solid Zn(bipy)(acac)2, molecular crystal, P212121, Z = 4 (primitive cell) by rev-vdW-DF2 → average length of the Zn–O bonds 2.088 Å, average length of the Zn–N bonds 2.193 Å, smallest intermolecular O–H separation 2.22 Å, smallest intermolecular C–H separation 2.71 Å, smallest intermolecular O–C separation 3.09 Å
solid Zn(C14H28N3OS)2 (C14H28N3OS has SMILES CC(C)N(C(=O)N=C([S-])N(C(C)C)C(C)C)C(C)C), molecular crystal, P21, Z = 2 (primitive cell) by rev-vdW-DF2 → average length of the Zn–O bonds 1.994 Å, average length of the Zn–S bonds 2.269 Å, smallest intermolecular C–H separation 2.54 Å, smallest intermolecular H–H separation 2.19 Å, smallest intermolecular S–H separation 2.92 Å, smallest intermolecular Zn–C separation 4.13 Å